With RPBE//rev-vdW-DF2, we obtain for the reaction Ir(cod)(Cp)* + O* → Ir(cyclo[CCHCHCHCH])(cod)* + OH* on Ir(100) (cod: 1,5-cyclooctadiene) (remark: this method puts whole depositions too far uphill; an adsorbate's ring lies on the surface, and has nearly left its metal) a Δ_rE for separately adsorbed species of -2.74 eV.

Calculations on the reaction Si-C + HBr → Si-Br + H-C of one molecule with one Si-C bond in Si32C16O48H32 supercell representing OSG (SiCOH) with one CH2 bridge per three oxygen bridges (scission of one 1.87 Å bond chosen for its low-lying transition state, with 2 O and 2 C around the attacked silicon and 2 H and 2 Si around the leaving carbon, whose other bonds lie 109°, 110° and 111° from it) with r2SCAN+rVV10 (remark: this method missed its lab check on reaction energies; the glass is a bond-switching model) yield an energy of reaction from the separated gas molecule and glass, negative when energetically favored of 0.08 eV.